Simulation summary

Calculations on Ba2CdO3 in No. 15 (lattice fixed to that of Ba2ZnO3) with DD-RSH-CAM yield a computed direct band gap of 4.854 eV. With HISS, we obtain for ZrAgSn in No. 107 (lattice fixed to that of ZrAgAl) a computed band gap of 0.0 eV. Calculations on CoIr3Sb4Te4 in No. 146 with r2SCAN yield a volume of 22 Å³/atom. Calculations on La2PbSnO6 in No. 148 with PET-MAD-S 1.6 (machine-learned potential) yield a Voigt–Reuss–Hill shear modulus of 36.91 GPa, a VRH-averaged elastic modulus E of 97.50 GPa, an elastic stiffness coefficient c11 of 191.8 GPa, an elastic stiffness coefficient c12 of 104.0 GPa, an elastic stiffness coefficient c13 of 44.67 GPa and an elastic stiffness coefficient c33 of 108.0 GPa.